First-principles data

Crystal & Space group & Method & Calculated monolayer band gap [eV] \\
\hline
RhAt$_3$ & C2/m & HSE06 & 1.74 \\
CuI & P3m1 & HSE06 & 3.39 \\